Calculated properties

With r²SCAN, we obtain for the (103) face of Mg2SiO4 (I4/mmm, #139) a surface energy per unit area of 0.28 J m-2. With r²SCAN, we obtain for the (101) face of TeO3 (Fddd, #70) a surface energy per unit area of 0.57 J m-2. Calculations on the (013) surface of AgSbTeO6 (Imma) with r²SCAN (remark: may be polar) yield a surface energy per unit area of 1.09 J m-2. With r²SCAN, we obtain for the (10-10) surface of Co15Ni2Pd (P-31m) a surface energy per unit area of 2.32 J m-2. Calculations on the (30-32) face of NiFeP (P-62m, #189) with r²SCAN yield a surface energy per unit area of 1.47 J m-2. Calculations on the (331) face of AlIrHfMg (F-43m, #216) with r²SCAN (remark: may be polar) yield a surface energy per unit area of 1.84 J m-2. Calculations on the (110) face of MnCoTe (F-43m, #216) with r²SCAN yield a surface energy per unit area of 1.09 J m-2. With r²SCAN, we obtain for the (401) face of Y2La4O9 (C2/m, #12) a surface energy per unit area of 0.97 J m-2. With r²SCAN, we obtain for the (10-14) surface of SrCu4As2 (R-3m) a surface energy per unit area of 0.74 J m-2. Calculations on the (111) surface of BeAlBO4 (Pc) with r²SCAN (remark: may be polar) yield a surface energy per unit area of 1.41 J m-2. Calculations on the (1-10) surface of ZnGe2(NH3)2(CH3)2SeS3 (P1) with r²SCAN yield a surface energy per unit area of 0.17 J m-2. With r²SCAN, we obtain for the (103) face of SnHgAs2 (I-42d, #122) a surface energy per unit area of 0.44 J m-2.